DFT results

We ran PET-OMat-S (machine-learned potential) on ZrTiB₂ (zirconium titanium boride) (P2₁/c, monoclinic) and found that its volume is 12.2 Å³ per atom.

When LiAgPbN2 (P-4m2) is calculated with DFT-LDA, the volume is 14.6 Å³ per atom.